Computed values

compound & symmetry & system & theory & remark & result & lab value \\
\hline
Rb$_{4}$Si$_{2}$GeCS$_{2}$ & Cm & uniaxial strain ∥ [100]: +2.4% & PBEsol+D3(BJ) & doubtful & direction-averaged hole mass m$_{h}$ (harmonic mean) 1.541 mₑ & - \\
CaLiHSiO$_{4}$ & P2$_{1}$ & - & PBE+D3(BJ) & - & direction-averaged hole mass m$_{h}$ (harmonic mean) 1.606 mₑ & - \\
InSe & - & nanosheet, +4% uniaxial strain along the shortest lattice vector & LDA (VWN) & - & direction-averaged hole mass m$_{h}$ (harmonic mean) 0.707 mₑ & - \\
CuNaI$_{2}$O$_{6}$ & Pc & - & PBE+rVV10L & doubtful & direction-averaged hole mass m$_{h}$ (harmonic mean) 4.000 mₑ & - \\
InAlN2 & P3m1 & - & DFT-PBEsol & - & direction-averaged hole mass m$_{h}$ (harmonic mean) 0.470 mₑ; G$_{VRH}$ 73.24 GPa; isotropic Young's modulus in the Voigt–Reuss–Hill (VRH) scheme 190.9 GPa; elastic stiffness coefficient c$_{11}$ 260.9 GPa; elastic stiffness coefficient c$_{12}$ 109.4 GPa & - \\
SnTiPb$_{2}$O$_{6}$ & Pmm2 & - & TPSS & - & direction-averaged hole mass m$_{h}$ (harmonic mean) 0.601 mₑ & - \\
SnGe$_{3}$O$_{7}$ & C2 & - & DFT-PBEsol & - & direction-averaged hole mass m$_{h}$ (harmonic mean) 1.875 mₑ & - \\
ZnMgSi$_{2}$O$_{6}$ & Cm & - & DFT-r2SCAN & doubtful & direction-averaged hole mass m$_{h}$ (harmonic mean) 1.993 mₑ & - \\
Na2CuClBr2 & P3m1 & - & DFT (LDA) & doubtful & direction-averaged hole mass m$_{h}$ (harmonic mean) 2.108 mₑ & - \\
SrSc2B2O7 & R32 & - & DFT-PBEsol & doubtful & direction-averaged hole mass m$_{h}$ (harmonic mean) 4.729 mₑ & - \\
Zr$_{3}$N$_{2}$O$_{3}$ & Cmcm & +2.4% equibiaxial strain in (001) & DFT-PBE & - & direction-averaged hole mass m$_{h}$ (harmonic mean) 1.004 mₑ; ⟨σ$_{∥}$⟩ (tension positive) 7.747 GPa & - \\
B4 MgO & - & fixed ZnO cell & DFT-PBEsol & - & direction-averaged hole mass m$_{h}$ (harmonic mean) 1.039 mₑ; G$_{VRH}$ 49.01 GPa; isotropic Young's modulus in the Voigt–Reuss–Hill (VRH) scheme 130.0 GPa; elastic stiffness coefficient c$_{11}$ 198.9 GPa; elastic stiffness coefficient c$_{12}$ 102.4 GPa & unstrained MgO (cubic, Fm-3m): shear modulus 128 GPa (polycrystal, 293 K), Young's modulus 300 GPa (polycrystal, 293 K) \\
SnSiO$_{4}$ & P2 & uniaxial strain ∥ [100]: +3% & DFT-r2SCAN & - & direction-averaged hole mass m$_{h}$ (harmonic mean) 5.633 mₑ & - \\
Li3SbO4 & I4/mmm & - & DFT-r2SCAN & - & direction-averaged hole mass m$_{h}$ (harmonic mean) 1.276 mₑ & - \\
sulvanite-type Cu3TaSe4 & P-43m & - & rSCAN & - & direction-averaged hole mass m$_{h}$ (harmonic mean) 0.648 mₑ & - \\
Al$_{2}$In$_{2}$PAs$_{3}$ & Pm & - & DFT (LDA) & - & direction-averaged hole mass m$_{h}$ (harmonic mean) 0.380 mₑ & - \\